1. Si-I, H-Ag pair ($\mathrm{H_{i}}$–$\mathrm{Ag_{Si}}$), charge +1, spin 1/2, about C1 symmetry, nucleus: Si with 4 Si at 2.35 to 2.36 Å, 3.75 Å from the atom with the most spin: HSE06 integrated spin magnetization in the atom's Voronoi volume 0.035 electrons, atomic s spin population ρ$_{s}$ (PAW sphere) 0.002 electrons, PAW-sphere p spin population of the atom 0.014 electrons, N$_{d}$↑ − N$_{d}$↓ in the atom's PAW sphere 0.001 electrons
2. 4H-SiC, Si-site Mn, 4H polytype, charge +1, spin 1, on the hexagonal site of Si, about C3v symmetry, nucleus: Si with 4 C at 1.87 to 1.90 Å, 3.11 Å from the atom with the most spin, mean of 3 alike: HSE06 (remark: may be spin-contaminated) integrated spin magnetization in the atom's Voronoi volume 0.007 electrons, atomic s spin population ρ$_{s}$ (PAW sphere) 0.002 electrons, PAW-sphere p spin population of the atom 0.006 electrons, N$_{d}$↑ − N$_{d}$↓ in the atom's PAW sphere -0.002 electrons
3. β-Si$_{3}$N$_{4}$, H-Ti pair ($\mathrm{H_{i}}$–$\mathrm{Ti_{Si}}$), charge 0, spin 1/2, about Cs symmetry, nucleus: Si with 4 N at 1.67 to 1.75 Å, 3.02 Å from the atom with the most spin, mean of 2 alike: PBEsol on HSE06 geometries integrated spin magnetization in the atom's Voronoi volume 0.007 electrons
4. monoclinic HfO$_{2}$, O interstitial, charge -1, spin 1/2, about C1 symmetry, nucleus: Hf with 8 O at 2.05 to 2.32 Å, 2.18 Å from the atom with the most spin: PBEsol on HSE06 geometries (remark: this charge is never the stable one) integrated spin magnetization in the atom's Voronoi volume -0.009 electrons
5. alpha-quartz SiO$_{2}$ [P3$_{2}$21, No. 154], vacancy-P pair ($\mathrm{V_{Si}}$–$\mathrm{P_{Si}}$), charge 0, spin 1/2, about C1 symmetry, nucleus: Si with 4 O at 1.60 to 1.62 Å, 3.59 Å from the atom with the most spin: r2SCAN on HSE06 geometries integrated spin magnetization in the atom's Voronoi volume 0.000 electrons